Calculated properties

gaseous NClBr⁺ (singlet, cation of: bromochloronitrogen) was studied in PBE0-D3(BJ)//ωB97X-D3(BJ), where its electronic energy of the triplet relative to the singlet equals 0.26 eV.

the gas-phase reaction CH3CH(CH3)NCHCHO → CH3CHNCHCHO + CH3 was studied in PBE0-D3(BJ), where its reaction enthalpy at 298 K equals 273.0 kJ/mol and its reaction entropy at 298 K and 1 bar equals 172 J/(mol K).

Within transition-state theory on rev-vdW-DF2//r2SCAN+rVV10, the reaction [C4H12NSi]* + Mo(CO)6 → [C4H12NSi]Mo(CO)5* + CO at a full inhibitor layer of bis(dimethylamino)dimethylsilane (bound by SiMe2(NMe2)2 + H* → SiC4H12N* + C2H7N; 2.1 per nm²) on amorphous SiO₂ with 4.1 OH/nm² (supercell area 1.45 nm², p_gas = 10 Pa) (remark: not checked against measurements; one patch of a glass that a learned potential made; the slab has a lower form; with estimated vibrations) is found to have a log10 of the rate constant of the reaction from the adsorbed state in s⁻¹ (250 °C) of -2.6.

Within scalar-relativistic Hartree-Fock, a neutral O atom interacting with a neutral Te atom in vacuum (pair energy minus the sum of the isolated-atom energies, lowest state found) (remark: not checked against measurements) is found to have an interaction energy (0.2 Å apart) of 7712.6 eV, an interaction energy (0.25 Å apart) of 4757.3 eV, an interaction energy (0.3 Å apart) of 3132.5 eV, an interaction energy (0.35 Å apart) of 2184.8 eV, an interaction energy (0.4 Å apart) of 1579.9 eV and an interaction energy (0.45 Å apart) of 1156.6 eV.

The reaction [C2H6N]* + Mo(C6H6)2 → [C2H6N]Mo(C6H6)* + C6H6 at a full inhibitor layer of bis(dimethylamino)dimethylsilane (bound by SiMe2(NMe2)2 → SiC4H12N* + C2H6N*; 1.1 per nm²) on bare TiN(100) slab (1.78 nm² of surface per supercell) was studied in optB88-vdW//r2SCAN+rVV10 (remark: not checked against measurements; a structure isn't fully relaxed; other bonds change too), where its reaction energy (from the separated reactants to the separated products) equals -0.49 eV.

The reaction Si-CH3 + HF → Si-F + CH4 of one molecule with one Si-CH3 bond in porous organosilicate glass (SiCOH) with a CH3:Si ratio of 2:3 (Si₂₇C₁₈O₄₅H₅₄ model) (on average for 3 bonds taken as representative) was studied in r2SCAN+rVV10 (remark: this method missed its lab check on reaction energies; the glass is a bond-switching model), where its reaction energy (from the free gas and the empty glass, with the by-product removed to the gas, negative if favourable) equals -1.55 eV.

Within r2SCAN with HSE06 band edges, As on Ta's site in ferroelectric LiTaO3 (space group R3c) (remark: a further charge may be stable) is found to have a highest stable charge of 1 e and a lowest stable charge of -2 e.

gaseous GeHMe2 (name: hydridodimethylgermanium) was studied in ωB97X-D3(BJ), where its zero-point energy equals 2.185 eV.

Within optB88-vdW//rev-vdW-DF2, Al(N(CH₃)₂)3Cl on Al/Sc-terminated Al₃Sc(111) (remark: the same calculation in rev-vdW-DF2 missed its lab check) is found to have a formation energy (against Al(s), CH4(g), NH3(g), HCl(g) and H2(g)) of 0.61 eV.

the pre-reaction complex of the gas-phase oxidative addition IrCl(CO)₃ + NH₃ → IrH(NH₂)Cl(CO)₃ (S = 0) was studied in ωB97X-D3(BJ), where its entropy at 298 K and 1 bar relative to the separated reactants equals -135.8 J/(mol K) and its total Hirshfeld charge on the first reactant's atoms equals -0.20 e.

Within transition-state theory on optB88-vdW//r2SCAN+rVV10, the reaction [C7H5O]* + Mo(CO)6 → [C7H5O]Mo(CO)5* + CO at a full inhibitor layer of benzaldehyde (bound by benzaldehyde → C7H5O* + ½ H2; 2.0 per nm²) on bare tungsten(110) (supercell area 1.48 nm², p_gas = 10 Pa) (remark: not checked against measurements; with estimated vibrations) is found to have a log10 of the net rate per site in s⁻¹, ignoring competing reactions (150 °C) of -12.1, a log10 of the net rate per site in s⁻¹, ignoring competing reactions (250 °C) of -10.3 and a log10 of the net rate per site in s⁻¹, ignoring competing reactions (350 °C) of -9.0.

gaseous InH3(PMe3) (name: trihydrido(trimethylphosphine)indium) was studied in ωB97M-V//ωB97X-D3(BJ) (remark: the ion is at best metastable), where its In 5p share of the extra electron's orbital in the fragmented anion equals 74 %, its In 5s share of the extra electron's orbital in the fragmented anion equals 13 %, its H 1s share of the extra electron's orbital in the fragmented anion equals 10 % and its root-mean-square radius of the extra electron's orbital in the fragmented anion equals 2.2 Å.

polar orthorhombic (Pca21) Hf₀.₅Zr₀.₅O₂ with Sn on 6.25% of the cation sites ((001) film, equibiaxial strain 0%, one SQS realization, cell contents Hf₁₅Zr₁₅Sn₂O₆₄) was studied in DFT-LDA (remark: not checked against measurements), where its mean static permittivity (at fixed strain) equals 22.5, its static permittivity normal to the film (at fixed strain) equals 23.4, its mean optical permittivity equals 5.32, its static permittivity along the long axis a (at fixed strain) equals 19.8, its static permittivity along b (at fixed strain) equals 24.5 and its static permittivity along the polar axis c (at fixed strain) equals 23.4.

Within transition-state theory on optB88-vdW//r2SCAN+rVV10, the reaction O-H* + RuCpEt(CO)2 → O-Ru(C5H5)(CO)2* + C2H6 (RuCpEt(CO)2 = dicarbonyl(cyclopentadienyl)(ethyl)ruthenium) on OH-terminated a-WO₃ (4.1 OH/nm²) as a model for tungsten native oxide (supercell area 1.46 nm², p_gas = 10 Pa) (remark: r2SCAN+rVV10 missed its lab check on sticking probabilities; a lower path may exist; one patch of a glass that a learned potential made) is found to have a Arrhenius activation energy of the reaction from the adsorbed state (250 °C) of 0.62 eV, a log10 of the rate constant of the reaction from the adsorbed state in s⁻¹ (250 °C) of 7.2, a log10 of the reverse rate constant in s⁻¹ (250 °C) of -5.3 and a log10 of the reaction probability per collision (250 °C) of -3.1.

Within PBE0-D3(BJ)//ωB97X-D3(BJ), the SnBr⁻ + Br dissociation channel of electron attachment to an isolated SnBr₂ molecule (remark: not checked against measurements) is found to have a thermochemical threshold energy at 0 K of 1.93 eV.

Within r2SCAN ΔSCF on r2SCAN+rVV10 geometries, a C atom (bonded to 2 H, O and C; one of 4 alike) of intact adsorbed Si(OEt)4 on Ru(0001) with a quarter monolayer of atomic oxygen adsorbed at hcp hollows in a (2×2) arrangement (surface coverage 0.99 nm⁻²) (remark: not checked against measurements) is found to have an initial-state part of the C 1s shift (relative to C bonded to 2 H, O and C in gaseous Si(OEt)4, after adding the adsorbate-free surface's work function) of 1.67 eV.

An ordered monolayer of the phosphonic acid C12H27O3P (R-PO(OH)2 → RPO3H* + H*, R = dodecyl, H* on a surface anion) on bare anatase TiO2(101) (5.17 molecules per nm², 2 per cell) was studied in optB88-vdW on rev-vdW-DF2 geometries (remark: this kind of calculation missed its lab check; such changes were mostly too negative; protons moved, so the layer isn't quite the equation's product), where its change in work function on coating (the step in the vacuum level, with no band bending) equals -1.43 eV.

Within rev-vdW-DF2, CCHCHCO(a) → CCHCHC(a) + O(a) on the Rh(111) facet is found to have a C-O distance in the transition state (breaking bond) of 1.89 Å, a magnitude of the transition state's imaginary frequency (rigid slab) of 489 cm-1, a net Bader charge on the adsorbate in the transition state of -1.01 e and a zero-point correction to the forward barrier of -0.07 eV.

Hf₀.₇₅Zr₀.₂₅O₂:La (Pca2₁, 6.25% cation-site substitution, 1.56% of O sites vacant for charge balance) (zero pressure, one Hf₂₃Zr₇La₂O₆₃ SQS) was studied in r2SCAN+rVV10, where its effective coordination number of La equals 6.5, its mean bond length of La equals 2.391 Å, its effective coordination number of Hf equals 6.7, its mean bond length of Hf equals 2.131 Å, its effective coordination number of Zr equals 6.5 and its mean bond length of Zr equals 2.139 Å.

Within B3LYP-D4/C-PCM with no outer waters, [Al(C₃H₂O₄)₂(H₂O)₂]⁻ in aqueous solution (octahedral, singlet, ligand bound by 4 carboxyl O; ligand, in any protonation state: malonate) is found to have a highest harmonic wavenumber of 3814 cm-1.

Within LAK + Boltzmann transport with a constant mean free path, tetragonal TaSiAs (space group P4/nmm, No. 129) (cell and coordinates from the r²SCAN meta-GGA) (remark: not checked against measurements) is found to have a transverse orbital magnetoresistance Δρ/ρ (averaged over three axes, with field times mean free path at 100 T nm) of 4.1 %, a transverse orbital magnetoresistance Δρ/ρ (averaged over three axes, with field times mean free path at 1000 T nm) of 100 %, a longitudinal orbital magnetoresistance Δρ/ρ (averaged over three axes, with field times mean free path at 100 T nm) of 1.9 % and a longitudinal orbital magnetoresistance Δρ/ρ (averaged over three axes, with field times mean free path at 1000 T nm) of 29 %.

Within r2SCAN meta-GGA, cubic Ni₂W₃N (space group P4₁32, No. 213) (cell and coordinates from the r²SCAN meta-GGA) is found to have a product ρλ of resistivity and mean free path (constant mean free path) of 37.9 ×10⁻¹⁶ Ω m².

Within scalar-relativistic r2SCAN, a neutral W atom interacting with a neutral Re atom in vacuum (lowest electronic state found, positive when Re carries the partial positive charge) is found to have a dipole moment (0.45 Å apart) of -0.47 D, a dipole moment (0.5 Å apart) of -0.46 D, a dipole moment (0.6 Å apart) of -0.53 D, a dipole moment (0.7 Å apart) of -3.77 D, a dipole moment (0.8 Å apart) of -1.27 D and a dipole moment (0.9 Å apart) of -0.40 D.

Within r2SCAN + T-matrix and Boltzmann transport, a Mo dopant on a Zn site in wurtzite zinc oxide (charge state +4, free-carrier scattering neglected, defect concentration 1 × 10²⁰ cm⁻³, directionally averaged) (remark: this method missed its lab check on dopants that give free carriers; the defect's scattering is probably a little low; the change in the bonds probably reaches beyond the atoms calculated; rough, as a distortion around the defect is nearly unstable) is found to have a lattice thermal conductivity at 300 K (free paths limited by boundaries to 20 nm) of 6.79 W/(m K), a lattice thermal conductivity at 300 K (free paths limited by boundaries to 100 nm) of 9.78 W/(m K) and a lattice thermal conductivity at 300 K (free paths limited by boundaries to 1000 nm) of 13.1 W/(m K).

An O atom (bonded to 1 In and 2 Ga; 3.34 Å from the defect) at interstitial H (charge -1; as a hydroxyl; nearest metals Ga at 2.3 Å, Ga at 2.3 Å, Zn at 2.4 Å, Zn at 2.5 Å and In at 3.2 Å) in amorphous InGaZnO4 (cooled at 270 K/ps) was studied in r2SCAN meta-GGA (remark: not checked against measurements; a learned potential made the glass; metals trap two of the electrons, and in HSE06 such forms are almost never as stable as charge +1; includes a lasting rearrangement of the glass; without the cell's charged background, about 0.2 eV higher per unit of positive charge; with the core hole its sign may differ), where its initial-state O 1s binding-energy shift (relative to its element's mean in the defect-free film) equals 0.18 eV and its initial-state O 1s binding-energy shift (relative to the same atom without the defect) equals 0.12 eV.

The reaction H2S(g) → SH* + H* (dissociative adsorption; SH goes to the In atom and H to the P atom) at two bonded surface atoms (bare In and bare P) on clean InP(110) (1.47 nm² cell) was studied in r2SCAN+rVV10, where its zero-point correction to the activation barrier (from the adsorbed state) equals -0.09 eV, its zero-point correction to the transition-state energy (relative to the separated reactants) equals -0.03 eV, its zero-point correction to the adsorption energy before reaction equals 0.06 eV and its zero-point correction to the reaction energy (from the separated reactants to the product) equals 0.05 eV.

Within r2SCAN meta-GGA, wurtzite Al₀.₇₅Sc₀.₂₅N with 12.5% In on the cation sublattice (zero pressure, one Al₃₀Sc₁₂In₆N₄₈ SQS) (remark: not checked against measurements) is found to have a lattice constant a of 3.271 Å and a lattice constant c of 5.124 Å.

Within r2SCAN-D4//PBE0-D3(BJ), gaseous IrF (remark: spin-orbit coupling is treated only roughly) is found to have an energy of the broken-symmetry singlet relative to the triplet of 32.9 kJ/mol.

Within PBEsol at r2SCAN's lattice, the H interstitial in zinc-blende SiGe (space group F4̄3m, No. 216) (an ordered alloy, charge +1, C3v symmetry, local vibrational mode: the highest of 3, an asymmetric Si-H-Ge stretch) (remark: rough, as the stretch pulls hard on its neighbours) is found to have a harmonic wavenumber (64-site cell, one k-point) of 1947 cm-1.

Within r2SCAN+rVV10, the 10-cation-layer free-standing (110) slab of NaCl-type MgO (Fm-3m) (without adsorbed species) (remark: the same calculation in HSE06 missed its lab check; the k-mesh can miss a band edge) is found to have an ionisation energy (from the bulk band edge, mean of both faces) of 5.81 eV.

Within harmonic transition-state theory on optB88-vdW//rev-vdW-DF2, the reaction CHCHCCCHCHCC* → CCCHCHCC* + C2H2* on Al/Ir-terminated IrAl(110) (remark: the same calculation in rev-vdW-DF2 missed its lab check on barriers) is found to have a log10 of the forward rate constant in s⁻¹ (200 °C) of -2.5, a log10 of the forward rate constant in s⁻¹ (300 °C) of 0.3, a log10 of the forward rate constant in s⁻¹ (400 °C) of 2.2 and a log10 of the backward rate constant in s⁻¹ (300 °C, per site at unit coverages) of 1.0.

The 12 non-hydroxyl O atoms (those within 4 Å of the defect) at interstitial H (charge -1; as a hydroxyl; nearest metals Ga at 2.4 Å, Zn at 2.5 Å, Zn at 2.6 Å, Zn at 2.7 Å and Ga at 2.9 Å) in amorphous oxide with a metal composition of In:Ga:Zn = 1:3:6 was studied in r2SCAN meta-GGA (remark: not checked against measurements; a learned potential made the glass; metals trap two of the electrons, and in HSE06 such forms are almost never as stable as charge +1; includes a lasting rearrangement of the glass; without the cell's charged background, about 0.2 eV higher per unit of positive charge), where its mean initial-state O 1s binding-energy shift (relative to the same atoms without the defect) equals -0.05 eV.